Formula & Space group & Functional & Remark & Result \\
\hline
V$_2$CoIr$_2$CuAl$_2$ & P$\bar{4}$m2 & r²SCAN & metallic, and in good metals electrons carry most of the heat & B/G 2.72; longitudinal elastic wave velocity (v$_l$) 5.60 km s⁻¹; transverse elastic wave velocity v$_t$ 2.78 km s⁻¹; v$_m$ 3.12 km s⁻¹; T$_{Debye}$ 394 K; κ$_{ph}$,min 1.1 W/(m K) \\
CaGa$_3$Al$_4$ & P4/mmm & r²SCAN & - & abs(C$_Q$) for Al 4.15 MHz; highest Al NQR frequency 1.19 MHz \\
Mg$_2$RhAl$_6$ & P$\bar{3}$m1 & r²SCAN & - & principal EFG component V$_{zz}$ at the Al site 1.56 ×10²¹ V/m²; Al quadrupolar asymmetry parameter η$_Q$ 0.69; abs(C$_Q$) for Al 5.53 MHz; highest Al NQR frequency 1.54 MHz \\
Sr$_3$Ta$_4$O$_{12}$ & Im$\bar{3}$ & r²SCAN & - & number of electrons in occupied 5d states per Ta atom 2.6; barycentre of the filled part of the Ta 5d band referenced to the Fermi energy -6.61 eV; number of electrons in occupied 2p states per O atom 5.0; barycentre of the filled part of the O 2p band referenced to the Fermi energy -6.19 eV \\
CoNi$_2$ & I4$_1$/amd & r²SCAN & - & σ$_{abs}$/V for a small spherical nanoparticle in water at λ = 400–700 nm 12 μm²/μm³; σ$_{abs}$/V for a small spherical nanoparticle in water at λ = 700–1350 nm 3.5 μm²/μm³ \\
K$_4$ZnW$_3$O$_{12}$ & P$\bar{1}$ & r²SCAN & - & avg. Bader vol. (K) 20.4 Å3; avg. Bader vol. (Zn) 9.9 Å3; avg. Bader vol. (W) 11.7 Å3; avg. Bader vol. (O) 18.7 Å3 \\
Rb$_2$NaNi$_2$F$_7$ & I4/mmm & r2SCAN+U shifted to the HSE06 gap & - & direct absorption onset at α = 1 μm⁻¹ 6.48 eV; calculated absorption onset relative to the band gap 0.19 eV; direct absorption onset at α = 10 μm⁻¹ 6.68 eV; direct optical absorption coefficient α at λ = 589 nm 0.00 per μm; photovoltaic efficiency limit of a 0.5 μm film from direct optical transitions 0.0 % \\
YCuPH & P4/nmm & r²SCAN & - & color coordinate L* 72; a* -1; colour coordinate b* 2; CIELAB chroma C* 2 \\
Ca$_4$Ir$_8$As$_7$ & P2$_1$/m & r²SCAN & - & partial DOS of Ca 3d states at E$_F$ per eV and Ca atom 0.30; partial DOS of Ir 5d states at E$_F$ per eV and Ir atom 0.48; partial DOS of As 4s states at E$_F$ per eV and As atom 0.038; partial DOS of As 4p states at E$_F$ per eV and As atom 0.28 \\
V2CrZn & P4/mmm & r²SCAN & - & real dielectric function ε$_1$(633 nm) 3.4; ε$_2$ at 633 nm 41 \\
POCl3 & Pnma & HSE06 & - & calculated band gap E$_g$ 6.17 eV \\
KAu$_4$In$_6$ & P$\bar{6}$m2 & r²SCAN & - & average partial charge on potassium by Bader partitioning 0.77 e; average partial charge on gold by Bader partitioning -0.95 e; average partial charge on indium by Bader partitioning 0.50 e \\